When YBiSe$_3$ [#11] is calculated with r2SCAN+rVV10, the mean Y Bader volume is 15.2 Å³, the mean Bi Bader volume is 24.3 Å³ and the mean Se Bader volume is 36.6 Å³.